Computed values

Calculations on the (001) surface plane of B27 titanium monosilicide (thickness t = 5.0 Å) with r²SCAN yield a density of states within about 0.2 eV of the Fermi level of 1.108 states/eV per atom.
Calculations on Al-site Mg in Al2Ga2SbAs3 (Fmm2) (1 in every 8 substituted) with GGA-PBEsol yield a lattice constant a of 8.156 Å, a lattice constant b of 8.235 Å, a lattice constant c of 11.64 Å, a mean distance from the doped site to its 4 nearest neighbours of 2.602 Å and a change in volume per atom of 0.780 %.
With PBE+D3(BJ), we obtain for PbSrBa2O (P4/mmm) an energy of formation of -1.46 eV per atom.
Calculations on a neutral O-site vacancy (site 1 of 2) in YSi2TaO8 (I-4m2) (36-atom supercell, referenced to the pure elements) with RPBE (remark: doubtful: it includes the strain energy of another functional's geometry) yield a defect formation energy of 5.14 eV.
With PBE+D3(BJ), we obtain for Pb substituting for Bi (site 1 of 2) in Bi2Sb2SeTe5 (R3m) (16.7% Pb) a calculated widest gap near the Fermi level of 0.236 eV and a calculated gap between filled and empty levels of 0.000 eV.
With GGA-PBEsol, we obtain for the (11-20) surface plane of RuZrN2 (R-3m) (thickness t = 9.9 Å) a mean distance to the nearest neighbour of 2.112 Å, a distance between the film's outermost nuclei of 8.187 Å and a shortest distance between two atoms of 2.063 Å.
With PBE+D3(BJ), we obtain for Bi substituting for S (site 2 of 3) in WMoS3Se (P3m1) (3.7% Bi) (remark: doubtful: the moment doesn't fit the electron count, so bands are partly filled on this k-mesh) a net spin moment of the cell of 0.753 μB and a largest spin moment on one atom of 0.110 μB.
With GGA-PBEsol, we obtain for a neutral O-site vacancy (site 2 of 2) in GeSiO4 (C222_1) (24-atom supercell, referenced to the pure elements) (remark: doubtful: it includes the strain energy of another functional's geometry) a defect formation energy of 3.92 eV.
Calculations on a sheet of W2SSe3 (P2/m) (thickness of 2 layers) with HSE06@PBE yield an electron affinity of 3.61 eV.
Calculations on C-site O (site 3 of 3) in Ti8C5 (R-3m) (1 in every 10 substituted) with r²SCAN yield a substitution energy of -3.99 eV.
With DFT-LDA, we obtain for In-site W (site 3 of 3) in GaIn3O6 (R3) (1 in every 12 substituted) (remark: doubtful: it includes the strain energy of another functional's geometry) a substitution energy of 1.71 eV.
Calculations on the (11-20) surface of KO3Cl phase II (R3m) (11.4 Å film) with r²SCAN yield an electron affinity of 0.89 eV.
With GGA-PBE, we obtain for Na5ClBr4 (I4/mmm) an energy of formation of -1.69 eV per atom.
With GGA-PBEsol, we obtain for AuNb3 (Pm-3n) a density of states within about 0.4 eV of the Fermi level of 1.163 states/eV per atom, a shear modulus (Hill average) of 75.95 GPa, a Young's modulus (Hill average) of 202.9 GPa, an elastic constant C11 of 387.6 GPa, an elastic constant C12 of 115.2 GPa and an elastic constant C44 of 50.30 GPa.
Calculations on the (001) surface plane of potassium (Im-3m) (thickness t = 10.4 Å) with AM05 (remark: doubtful) yield a density of states within about 0.2 eV of the Fermi level of 1.069 states/eV per atom.
Calculations on a sheet of PbSiAsSb (R3m) (1 layer) with rev-vdW-DF2 (remark: doubtful) yield an ionization potential of 4.94 eV.
With GGA-PBEsol, we obtain for N-site C (next to 3 Al and 1 Ga) in AlGa4N3P2 (Cm) (1 in every 9 substituted) a lattice constant a of 5.875 Å, a lattice constant b of 3.392 Å, a lattice constant c of 14.47 Å, a mean distance from the doped site to its 4 nearest neighbours of 2.001 Å and a change in volume per atom of -0.468 %.
Calculations on a neutral O-site vacancy (site 3 of 4) in Zn3MgO4 (P3m1) (32-atom supercell, referenced to the pure elements) with GGA-PBEsol yield a defect formation energy of 5.32 eV.
Calculations on P substituting for S (next to 1 Nb and 2 W) in a sheet of NbWS4 (4.17% P) with GGA-PBEsol (remark: doubtful) yield a work function of 5.89 eV.
With GGA-PBE, we obtain for Ga3InCd2O8 (R-3m) a shear modulus (Hill average) of 52.34 GPa, a Young's modulus (Hill average) of 140.1 GPa, a highest zone-centre vibration of the computed cell of 633.3 cm⁻¹ and an energy of mixing from CdIn2O4 and CdGa2O4 in the Fd-3m structure of 11.21 meV/atom.
Calculations on a sheet of BiSbTe3 with GGA-PBEsol (remark: doubtful) yield an ionization potential of 4.25 eV.
Calculations on Al-site Ga (next to 8 Al, 1 Nb and 3 Ti) in Al6NbTi (C2/m) (1 in every 18 substituted) with GGA-PBE yield a density of states within about 0.4 eV of the Fermi level of 0.314 states/eV per atom.
Calculations on the (001) surface of Hf2N2O (C2/c) (4.8 Å film) with DFT-LDA yield an ionization potential of 2.93 eV.
With PBE+D3(BJ), we obtain for a sheet of indium monosulfide (P6_3/mmc) (thickness of 3 layers) an electron affinity of 4.83 eV.
With optB88-vdW, we obtain for N substituting for O (next to 2 Ti) in Ba3ZrTi2O9 (Cmm2) (1 in 18) a net spin moment of the cell of 1 μB and a largest spin moment on one atom of 0.630 μB.
Calculations on GaBaGeH (Cm) (+4.5% biaxial strain in the (11-20) plane) with GGA-PBE yield a lattice constant a of 7.917 Å, a lattice constant b of 4.313 Å and a lattice constant c of 5.465 Å.
When bulk Al (Fm-3m) is measured, the band gap is 0 eV (a metal, no gap). With DFT-LDA, we obtain for the (111) surface plane of aluminum (thickness t = 9.2 Å) a calculated band gap of 0.00 eV.
With HSE06@PBE, we obtain for the (11-20) surface of TlInS2-II (R-3m) (3.8 Å film) an electron affinity of 3.86 eV.
Calculations on a sheet of 6H-cadmium iodide (P-3m1) (thickness of 2 layers) with r2SCAN+D3(BJ) yield an electron affinity of 3.82 eV.
With GGA-PBE, we obtain for WMoScCsO8 (P3m1) a mean electron mass of 1.27 electron masses.
With SevenNet-0 (machine-learned potential), we obtain for a neutral Ti vacancy in tetragonal SrTiO3 (I4/mcm) (40-atom cell, from the pure elements) a defect formation energy of 14.17 eV.
Calculations on SnTiW2S8 (C2/m) with PET-OMAD-S (machine-learned potential) yield a bulk modulus of 43 GPa.